DFT results

## Co3Pd (Pm-3m)
GGA-PBEsol results
polarization-averaged intraband plasma energy: 6.675 eV
ρ × λ (directional average): 5.415 10⁻¹⁶ Ω m²
mixing energy relative to Pd and Co in the Fm-3m structure: 60.82 meV per atom
Poisson's ratio (Voigt–Reuss–Hill average): 0.291
longitudinal wave velocity of the polycrystalline aggregate: 5.995 km/s
polycrystalline shear wave velocity: 3.254 km/s

## AlGaSb2 (Cm)
LDA results
theoretical direct band gap: 0.345 eV

## TiSn2S6 (C2/m)
PBE+D3(BJ) results
lattice parameter a: 13.14 Å
b-axis lattice constant: 3.572 Å
length of lattice vector c: 8.374 Å
crystallographic density D_x: 4.145 g cm⁻³
mean nearest-neighbour (NN) spacing: 2.500 Å
angle between the a and c axes of the conventional cell: 103.1 degrees

## corundum-type gallium oxide(0001) slab, 4.5 Å thick
r²SCAN results
electron affinity χ: 3.44 eV
experiment: Ga2O3 (C2/m): electron affinity 4 eV (approximate)

## SnGeBi4Te8 (P-1)
rVV10 results
CBM effective mass: 0.12 mₑ

## Ga2AlN3 (Cm), neutral Ga vacancy (site 1 of 4), 24-atom cell
GGA-PBEsol results
mean outward relaxation of the nearest neighbours around the defect: 0.168 Å
largest displacement of a host atom: 0.173 Å

## zinc germanium nitride (ZnGeN2) (R3m), C_{N} center (next to 1 Ge and 3 Zn), -0.8% biaxial strain in the (0001) plane (indexed on the ordered cell), 1 in 14
GGA-PBEsol results
lattice parameter a: 3.158 Å
length of lattice vector c: 15.89 Å
avg. dopant–NN distance (4 neighbors): 1.914 Å
volume change per atom: 0.519 %

## SbNbS4 (P-6m2), W_{Nb} center, on 1 of 4 sublattice sites
r²SCAN results
remark: doubtful: it includes the strain energy of another functional's geometry
substitution energy E_sub: 1.18 eV

## Ga3InAl2N6 (P31m)
GGA-PBEsol results
incompressibility: 183 GPa

## PbSiGe2 (P3m1), (11-20) surface, 6.3 Å film
LDA results
surface energy σ: 0.90 J/m²

## calcium fluoride (CaF2) (Fm-3m), (111) surface, 12.6 Å thick
HSE06@PBE results
ionization energy: 9.86 eV
experiment: CaF2 (Fm-3m): ionisation energy 11.96 eV (printed as work function, Fermi energy plus half the gap)

## HfNiGeSi (P21/m), (010) surface, 5.5 Å film
r²SCAN results
theoretical bandgap: 0.00 eV

## Sb2AsS2(110) slab (C2/m), 14.7 Å thick
GGA-PBEsol results
surface energy σ: 0.58 J/m²

## silica (SiO2) (P1), neutral V_{O} center (site 8 of 8), O-rich limit, 24-atom supercell
GGA-PBE results
defect formation energy: 5.45 eV

## TaSiC2(11-20) slab (R3m), 4.8 Å thick
GGA-PBEsol results
surface energy σ: 2.12 J/m²

## InScY2N4(11-20) slab (R-3m), 6.7 Å thick
SevenNet-l3i5 (machine-learned potential) results
surface energy σ: 1.75 J/m²